{"compound": "cubic FeCo (110)/cubic BAs (110) interface", "method": "r2SCAN+rVV10 with HSE06 band edges", "remark": "this method failed a lab check: a barrier's change between two metals on one substrate", "Ec − EF at the interface [eV]": 1.22, "EF − Ev at the interface [eV]": 0.534}
{"compound": "Pbam Ru5Si3(100) on R-3c AlF3(0001)", "method": "r2SCAN+rVV10 with HSE06 band edges", "remark": "this method failed a lab check: a barrier's change between two metals on one substrate", "Ec − EF at the interface [eV]": 4.14, "EF − Ev at the interface [eV]": 6.61}
{"compound": "monolayer GeSe on TiN(110)", "method": "r2SCAN+rVV10 with HSE06 band edges", "remark": "the sheet didn't stay whole; this method failed a lab check: a barrier's change between two contacts, against spectra", "Ec − EF at the interface [eV]": 0.915, "EF − Ev at the interface [eV]": 0.955}
{"compound": "orthorhombic YGe (001)/cubic C (110) interface, lattice match 3", "method": "r2SCAN+rVV10 with HSE06 band edges", "remark": "this method failed a lab check: a barrier's change between two metals on one substrate", "Ec − EF at the interface [eV]": 4.19, "EF − Ev at the interface [eV]": 1.12}
{"compound": "rutile IrO₂ (100)/monoclinic Lu₂SiO₅ (201̄) interface", "method": "r2SCAN+rVV10 with HSE06 band edges", "remark": "this method failed a lab check: a barrier's change between two metals on one substrate", "Ec − EF at the interface [eV]": 4.46, "EF − Ev at the interface [eV]": 2.05}
{"compound": "Fm-3m Al(110) on I-4 BAsO4(100)", "method": "r2SCAN+rVV10 with HSE06 band edges", "remark": "this method failed a lab check: a barrier's change between two metals on one substrate", "Ec − EF at the interface [eV]": 0.862, "EF − Ev at the interface [eV]": 5.88}
{"compound": "Ir(001) on LiTaO3(10−10) (lithium niobate structure)", "method": "r2SCAN+rVV10 with HSE06 band edges", "Ec − EF at the interface [eV]": 1.85}
{"compound": "Ti5Si3 on CdSe(0001)", "method": "r2SCAN with HSE06 band edges", "remark": "this method failed a lab check: a barrier's change between two contacts on one III–V crystal; this method failed a lab check: a barrier's change between two nitrides or other such compounds on Si or Ge", "Ec − EF at the interface [eV]": -0.879, "EF − Ev at the interface [eV]": 2.29}